First-principles data

At the DD-PBE0 on HSE06 geometries level, the S–vacancy pair (VSi–SSi) in Si (charge -1, spin 1/2, about Cs symmetry, nucleus: Si with 4 Si at 2.36 to 2.40 Å, 4.14 Å from the atom with the most spin, mean of 2 alike) (remark: sensitive to the k-mesh; rough, as it's sensitive to the k-mesh; the isotropic part lacks core polarization) shows an isotropic hyperfine interaction with the ²⁹Si nucleus of -26.6 MHz and an anisotropic ²⁹Si hyperfine constant b (A∥ = a + 2b) of -3.64 MHz.